MgYPd5P2 (space group P4/mmm), Co substituting for Pd (14-fold site), 1 in 20
functional: DFT-r2SCAN
spin polarization P close to the Fermi level: -2.79 %

Hf2ZrNbN4 (space group P4/mmm), neutral Hf vacancy, 32-atom cell
functional: DFT-PBEsol
density of states N(E) averaged over approximately EF ± 0.4 eV: 0.361 states/eV per atom

MgHg4SeTe4 (space group Imm2)
functional: N12-SX
calculated VBM–CBM gap: 0.25 eV

monoclinic Sc8RuCu2 (110) surface (space group No. 12), 4.5 Å film
functional: DFT-r2SCAN
electron work function: 2.97 eV

monoclinic FeCo2 (110) surface (space group No. 12), 10.2 Å film
functional: DFT-HSE06
density of states N(E) averaged over approximately EF ± 0.2 eV: 0.311 states/eV per atom
largest local spin magnetic moment μ_spin: 3.355 μ_B

CaLaNi4Ge2 (space group P-6m2), (11-20) surface, 10.2 Å film
functional: DFT-r2SCAN
surface energy γ: 1.38 J m-2

tetragonal Pt5Ni4Cu (110) surface (space group No. 123), 3.8 Å film
functional: DFT-HSE06
calculated VBM–CBM gap: 0.00 eV

hexagonal Y3NiAl3Ge2 (10-10) surface (space group No. 189), 11.9 Å film
functional: optB86b-vdW
density of states N(E) averaged over approximately EF ± 0.2 eV: 0.367 states/eV per atom

CV2 (space group Pbcn), (110) surface, 10.6 Å film
functional: DFT-PBEsol
surface energy γ: 3.42 J m-2

trigonal TaNbMo5P7 (space group No. 156), As dopant on a P site (AsP) (site 2 of 7), 1 in 21
functional: DFT-HSE06
substitutional energy: 0.87 eV

monoclinic WSn3S5Se3 (space group No. 8), neutral W-on-Se antisite (WSe) (site 2 of 3), 24-atom cell
functional: DFT-r2SCAN
average displacement of first-nearest-neighbor atoms away from the defect site: 0.024 angstrom
maximum atomic displacement in the host lattice: 0.209 angstrom

tetragonal La2Cu4Zn3Ga (space group No. 115), neutral interstitial Ga (Ga_i), 30-atom cell
functional: DFT-r2SCAN
maximum atomic displacement in the host lattice: 2.519 angstrom

wolframite-type scandium tantalate (space group No. 13), Hf dopant on a Ta site (HfTa), 12.5% Hf
functional: DFT-PBEsol
calculated largest energy gap near the Fermi level: 4.090 eV
calculated E_LUMO − E_HOMO: 0.000 eV

triclinic RhBi2 (space group No. 2), neutral Rh vacancy defect (VRh) (site 2 of 2), 24-atom cell, Bi-rich
functional: MACE-MPA-0 (machine-learned potential)
energy of formation: 0.25 eV

ordered Ba0.5Sr0.5, (10-10)-oriented slab, about 11 Å thick, with Eu for the outermost Ba
functional: HSEsol
magnetic moment per atom: 1.30 μB per atom

orthorhombic Ru2PtCuAl2 (space group No. 65), neutral Ru-on-Cu antisite (RuCu), 24-atom cell
functional: DFT-r2SCAN
density of states N(E) averaged over approximately EF ± 0.4 eV: 0.695 states/eV per atom

orthorhombic ordered AgCl0.5Br0.5 (100) surface (space group No. 42), 5.6 Å film
functional: PET-MAD-S 1.6 (machine-learned potential)
surface energy γ: 0.14 J m-2

orthorhombic Cu4MnHgGe2Te8 (space group No. 38)
functional: DFT-PBEsol
density of states N(E) averaged over approximately EF ± 0.4 eV: 0.238 states/eV per atom
spin polarization P close to the Fermi level: -7.96 %
largest local spin magnetic moment μ_spin: 3.996 μ_B
mixing energy relative to Cu2HgGeTe4 and Cu2MnGeTe4 in the I-42m structure: 3.322 meV per atom

rhombohedral Sr8AuN4 (space group No. 166), Ba dopant on a Sr site (BaSr) (site 1 of 2), 1 in 16
functional: BEEF-vdW
density of states N(E) averaged over approximately EF ± 0.4 eV: 0.271 states/eV per atom

Mg7CdGe4O16 (space group P2/m), far pair
functional: PBE0+SOC
remark: doubtful: it includes the strain energy of another functional's geometry
binding energy Eb of the defect pair (negative for attraction): 0.052 eV

monoclinic Au3Ag2In (space group No. 10)
functional: TM
density of states N(E) averaged over approximately EF ± 0.4 eV: 0.299 states/eV per atom

monoclinic SrMg3Cu (space group No. 11)
functional: DFT-PBEsol
average volume per atom: 24.1 Å^3/atom

monoclinic La2PtGa (010) surface (space group No. 11), 13.0 Å film
functional: DFT-r2SCAN
mean nearest-neighbour distance: 2.850 angstrom
slab thickness d between the centres of the outermost atoms: 11.01 angstrom
shortest interatomic distance d_min: 2.629 angstrom

3R beta-CuCNS (space group R3m), Fe substituting for Cu, 1 in 8
functional: MS-PBEl
remark: doubtful: it includes the strain energy of another functional's geometry
substitutional energy: 0.32 eV